La₂PdRu [Amm2] was studied in r2SCAN (remark: doubtful: two programs disagree under PBEsol), where its lattice constant c equals 10.29 Å and its mean distance to the nearest neighbour equals 2.667 Å.
BN [P6̄m2] (uniaxially strained by +1.5% along [0001], zero transverse strain) was studied in r²SCAN+rVV10, where its energy relative to the unstrained cell equals 0.222 meV/atom and its uniaxial stress, positive in tension equals 0.518 GPa.